Calculated properties

Compound, Symmetry, System, Method, Density of states within about 0.4 eV of the Fermi level [states/eV per atom]
ordered ScTe₀.₅S₀.₅, P6₃/mmc, -, r²SCAN+SOC, 0.403
trigonal BaSi2, P-3m1, "neutral Ba vacancy, 27-atom cell", DFT (LDA), 0.402
Sc4Ru2ZnGa, R-3m, -, HSE12, 0.380
Nb4WC2N3, P3m1, "Si substituting for C (site 2 of 2), 25% Si", r²SCAN+SOC, 0.319